α-cristobalite SiO2(101) with 4.9 Q3 silanols (single Si-OH) per nm², reaction O-AlEt2* + H2O → O-AlEt(OH)* + C2H6 (co-reactant's ligand exchange; following O-H* + AlEt3 → O-AlEt2* + C2H6; the grafted Al is bonded to one O and one OH of the surface), in-plane supercell area 1.63 nm²
functional: ωB97M-V//r2SCAN+rVV10 with a CCSD(T) cluster correction
remark: not checked against measurements
adsorption energy before reaction (negative if bound): -0.95 eV
reaction energy (from the separated reactants to the separated products): -1.02 eV
reaction energy (from the separated reactants to the adsorbed products, before desorption): -1.32 eV
desorption energy of the gaseous product: 0.30 eV

clean (111) surface of copper, reaction [C4H9S]* + Ru(dmbd)(CO)3 → [C4H9S]Ru(dmbd)(CO)2* + CO (Ru(dmbd)(CO)3 = tricarbonyl(2,3-dimethylbutadiene)ruthenium) at a full inhibitor layer of butanethiol (bound by BuSH → C4H9S* + ½ H2; 6.1 per nm²), less one molecule per cell,, in-plane cell area 1.48 nm²
functional: r2SCAN+rVV10
remark: a spectator ligand has slipped on or left its metal
reacting Ru-S distance at the transition state: 2.65 Å
reacting Ru-C distance at the transition state: 3.15 Å

monoclinic ZrO2(-111), hydroxylated (4.5 bridging OH per nm²), reaction butanal → C4H7O* + H* (as an enolate), lateral cell area 1.33 nm², under 10 Pa of gas
functional: transition-state theory on rev-vdW-DF2//r2SCAN+rVV10
remark: this method missed its lab check on sticking probabilities; includes a rearrangement of the surface; with estimated vibrations
log10 of the rate constant of the reaction from the adsorbed state in s⁻¹ (250 °C): 7.2

a-InZnO (In:Zn = 1:3), O vacancy (charge +1; the missing O was bonded to 2 In and 2 Zn; nearest metals Zn at 1.8 Å, Zn at 2.3 Å, In at 2.4 Å, In at 2.6 Å and Zn at 2.8 Å)
functional: LAK on r2SCAN geometries
remark: not checked against measurements; a learned potential made the glass; it may ionize in a larger cell; this form is never the stable one in HSE06
standard deviation of the whole ESR pattern from In, Ga and H hyperfine splittings: 27.7 mT
standard deviation of the whole ESR pattern from In, Ga and H hyperfine splittings (without the nucleus that adds most): 23.0 mT
participation ratio of the spin (as a share of a cell of about 150 atoms): 0.079

wurtzite Ga0.75Sc0.25N alloyed with B at 2.08% of the cation sites, σ = 0, single SQS configuration, Ga35Sc12BN48
functional: PBEsol
remark: not checked against measurements
electromechanical coupling kt²: 6.9 %

amorphous InGaZnO4 (cooled at 270 K/ps), O atom (bonded to 2 In, 1 Ga and 1 Zn at 1.84 to 2.35 Å), defect-free, quenched sample 4
functional: r2SCAN
remark: such values missed their lab check; a learned potential made the glass
quadrupole coupling C_Q of ¹⁷O: -1.79 MHz
field-gradient asymmetry η: 0.17

GeSi3 [P-4m2], Ag on Si's site, an ordered alloy, on the 2g site with 2 Si + 2 Ge neighbours at a mean 2.38 Å
functional: HSE06
distance from the Ag atom to its nearest neighbour, Si (charge +1): 2.48 Å
displacement of the Ag atom from the lattice site (charge +1): 0.07 Å
distance from the Ag atom to its nearest neighbour, Si (charge 0): 2.41 Å
displacement of the Ag atom from the lattice site (charge 0): 0.17 Å
distance from the Ag atom to its nearest neighbour, Si (charge -1): 2.40 Å
displacement of the Ag atom from the lattice site (charge -1): 0.12 Å

dissociative ionization of gaseous HI by electron impact to give I + H⁺ + 2 e⁻
functional: PBE0-D3(BJ)//ωB97X-D3(BJ)
remark: not checked against measurements
thermochemical threshold energy at 0 K: 16.57 eV

Si(111) surface with each topmost Si atom bonded to one H atom, etch step (*Si)GeH2Cl → *SiH + GeHCl(g) (GeHCl leaving), A_cell = 1.15 nm²
functional: HSE06-D3(BJ)//r2SCAN+rVV10
remark: r2SCAN+rVV10 missed its lab check on desorption
reaction energy (to the separated products): 1.82 eV

gas-phase dissociation MoO(Me-amd) → Mo(Me-amd) + O, Me-amd: N,N'-dimethylacetamidinato
functional: PBE0-D3(BJ)//ωB97X-D3(BJ)
remark: not checked against measurements
bond dissociation energy at 0 K: 6.97 eV

cation-codoped polar orthorhombic ZrO2 containing Sc (3.12% of cation sites) and V (3.12% of cation sites), σ = 0, single SQS configuration, Zr30ScVO64
functional: r2SCAN
remark: not checked against measurements
lattice constant a: 5.301 Å
lattice constant b: 5.062 Å
lattice constant c: 5.092 Å

Ru(0001) slab, initially bare, with F surface coverage of 23.8 atoms per square nanometre, 0.76 nm² slab cell
functional: r2SCAN+rVV10
remark: a rebuilt layer, which a real surface needn't reach
number of broken back bonds in the cell: 17

amorphous MoO3 with 4.1 OH/nm² (model of the native oxide on Mo), reaction O-H* + HfCl4 → O-HfCl3* + HCl at a full inhibitor layer of (dimethylamino)trimethylsilane (bound by SiMe3(NMe2) + H* → SiC3H9* + C2H7N; 2.7 per nm²), less one molecule per cell,, in-plane cell area 1.46 nm²
functional: r2SCAN+rVV10
remark: not checked against measurements; a surface atom is drawn up, over an unknown barrier; an unconfirmed saddle; one patch of a glass that a learned potential made
transition-state energy (relative to the separated reactants): -0.49 eV
activation barrier (from the adsorbed state): 0.69 eV
shift of the transition-state energy by the inhibitor (inhibited less uninhibited surface, each at its best site): 0.19 eV

p(2×1)-O/Mo(110) (0.5 ML, threefold hollow), O atom (bonded to C, and to 2 Mo of the surface) of intact adsorbed RuCpEt(CO)2, surface coverage 0.89 nm⁻²
functional: PBEsol ΔSCF on r2SCAN+rVV10 geometries
remark: its lab check passed, but had no case like this
core-level O 1s binding energy (from the Fermi level, calibrated to one measured line): 531.83 eV

vapor-phase oxidative addition (OA) step CuCl + HI → CuHClI
functional: PW6B95-D3(BJ)//ωB97X-D3(BJ)
remark: the same calculation in ωB97M-V missed its lab check on activation energies
activation enthalpy at 298 K (from separated reactants, triplet path): 211.4 kJ/mol

*CH3C(O)CC(CH3)O → *CH3C(O)CC(CH2)O + *H over Ir(211)
functional: r2SCAN+rVV10//rev-vdW-DF2
remark: not checked against measurements
reaction energy (each species adsorbed separately): -0.32 eV

SiClOC(CH3)(CHC(CH3)(O)) on the Ni/Si termination of NiSi(111)
functional: rev-vdW-DF2
Si-Cl bond length within the adsorbate: 2.08 Å

polar orthorhombic (Pca21) HfO2, (011) film at 0% biaxial strain, uniform polarization reversal with oxygen crossing the cation planes, through Pbcm
functional: LDA
remark: not checked against measurements
switching barrier: 170.4 meV per formula unit
spontaneous polarization (half the charge switched along c): 67.4 μC/cm²

2H-MoS2 [P63/mmc], Cu on Mo's site
functional: r2SCAN+rVV10 with HSE06 band edges
remark: this method missed its lab check
highest stable charge: 0.00 e
lowest stable charge: -2 e

gas-phase reaction YCl3(NMe3) → YCl3 + NMe3
functional: a collision-limit estimate on CCSD(T)//PBE0-D3(BJ)
remark: not checked against measurements
log10 of an upper bound on the high-pressure rate constant in s⁻¹ (200 °C): -0.8
log10 of an upper bound on the high-pressure rate constant in s⁻¹ (300 °C): 2.6
log10 of an upper bound on the high-pressure rate constant in s⁻¹ (400 °C): 4.9

CH4 adsorbed on Rh(111) precovered with 4.0 CHC per nm², 1.01 nm² cell
functional: optB88-vdW//rev-vdW-DF2
remark: the same calculation in rev-vdW-DF2 missed its lab check on clean surfaces; the surface itself rearranges
adsorption energy (negative if bound): -0.29 eV
change in adsorption energy from the clean surface (positive if weaker): -0.10 eV

gas-phase ion-pair formation e⁻ + Nb(NtBu)(NEt2) → Nb(NEt2)⁺ (rearranged) + NtBu⁻ + e⁻
functional: ωB97M-V//ωB97X-D3(BJ)
remark: not checked against measurements; a ground state's spin is unsure
thermochemical threshold energy at 0 K: 10.34 eV

amorphous Ta2O5 with 4.7 OH per nm², reaction O-H* + TaCl5 → O-TaCl4* + HCl (first ligand exchange), 1.27 nm² cell
functional: RPBE//r2SCAN+rVV10
remark: r2SCAN+rVV10 missed its lab check on barriers; one patch of a glass that a learned potential made; other bonds change too
activation barrier (from the adsorbed state): 0.41 eV
transition-state energy (relative to the separated reactants): -0.77 eV
reverse barrier (from an intermediate): -0.05 eV
overall barrier (largest rise from any state to a later one, desorption included): 0.41 eV

N-Si2Ga dangling bond near the polar GaN/Si3N4 interfaces, 1.3 Å into the amorphous Si3N4 from interface 1, the Ga face, (0001), of GaN against Si3N4, total charge 0, reaction: N• + H2 → N-H + H
functional: HSE06
remark: one path at one site in one model; the start was held apart, and is no minimum; the H2 is bound to the site; the released atom ends up bonded, not free; a doubtful saddle; no saddle lies above both ends; not checked against measurements
forward barrier: 0.00 eV

gas-phase reaction MoMe6 + H2O → MoMe5(OH) + CH4
functional: r2SCAN-D4//PBE0-D3(BJ)
remark: not checked against measurements
reaction enthalpy at 298 K: -136.4 kJ/mol

α-In2Se3-type monolayer of In2Se3 at the transition state of uniform reversal with its dipole like the polar form's, the polar form is taken with its fourfold metal below and sixfold above, in an applied vertical field D/ε0, positive upward, atoms held fixed
functional: PBEsol
remark: not checked against measurements
energy relative to its polar form at -2 V/nm: 46.11 meV per 5-atom cell
energy relative to its polar form at -1 V/nm: 43.34 meV per 5-atom cell
energy relative to its polar form at -0.4 V/nm: 41.72 meV per 5-atom cell
energy relative to its polar form at 0 V/nm: 40.67 meV per 5-atom cell
energy relative to its polar form at 0.4 V/nm: 39.63 meV per 5-atom cell
energy relative to its polar form at 1 V/nm: 38.10 meV per 5-atom cell

bare W(110), reaction C4H9* + H2O → C4H10 + OH* at a full inhibitor layer of butanethiol (bound by BuSH → C4H9* + S* + ½ H2; 2.7 per nm²), 1.48 nm² cell, gas at 10 Pa
functional: transition-state theory on optB88-vdW//r2SCAN+rVV10
remark: r2SCAN+rVV10 missed its lab check on layers' densities and losses; includes a rearrangement of the surface
Arrhenius activation energy of the reaction from the adsorbed state (250 °C): 0.79 eV
log10 of the rate constant of the reaction from the adsorbed state in s⁻¹ (250 °C): 5.2

gas-phase ion-pair formation e⁻ + Ta(OEt)5 → Ta(OEt)4⁺ + OEt⁻ + e⁻
functional: ωB97M-V//ωB97X-D3(BJ)
remark: not checked against measurements
thermochemical threshold energy at 0 K: 7.20 eV

GaP [F-43m, #216], H occupying an interstitial site at an APB on the (110) plane, after a lateral shift from the ideal structure, charge state +1
functional: PBEsol on rescaled r2SCAN geometries (VASP)
remark: not checked against measurements
segregation energy (on the lowest site in the fault, negative if bound): -0.587 eV

NiAs-type ScTe
functional: PBEsol
remark: without dispersion, so weakly bound layers or chains may lie too far apart
lattice constant a: 4.039 Å
lattice constant c: 6.951 Å
observed: a = 4.13, c = 6.749 Å (NiAs type)

beta-N4Si3, Mg-for-Si substitution adjacent to a C-for-Si substitution (MgSi–CSi), charge 0, atom: C with 3 N at 1.32 to 1.42 Å, part of the defect
functional: r2SCAN
Bader charge of C (ground state): 1.64 e

a-In–Ga–Zn–O with cation ratio In:Ga:Zn = 3:2:1, O atom (bonded to 1 In and 2 Ga; 2.63 Å from the defect) at interstitial H (charge -1; as H on metal; nearest metals Ga at 1.6 Å, In at 2.5 Å, In at 2.7 Å, Ga at 3.2 Å and Ga at 3.3 Å)
functional: r2SCAN
remark: not checked against measurements; a learned potential made the glass; usually not the lowest form at this charge; includes a lasting rearrangement of the glass; without the cell's charged background, about 0.2 eV higher per unit of positive charge; with the core hole its sign may differ
initial-state O 1s binding-energy shift (relative to its element's mean in the defect-free film): -0.17 eV
initial-state O 1s binding-energy shift (relative to the same atom without the defect): -0.03 eV